When an In atom (neighbours O at 2.13, 2.14, 2.16, 2.17, 2.22 and 2.43 Å; nearest metal Ga at 3.06 Å; 3.64 Å from the defect) at an O vacancy (charge +1; the missing O was bonded to 3 Ga; nearest metals Ga at 1.5 Å, Ga at 2.4 Å, Ga at 2.7 Å, Ga at 2.8 Å and Ga at 3.1 Å) in amorphous In-Ga-O with In:Ga = 1:5 is calculated with HSE06 on r²SCAN geometries (remark: a learned potential made the glass; it may ionize in a larger cell; this form is never the stable one in HSE06), the net s spin on the atom (in its PAW sphere) is 0.004 electrons, the net p spin on the atom (in its PAW sphere) is 0.001 electrons and the net d spin on the atom (in its PAW sphere) is 0.000 electrons.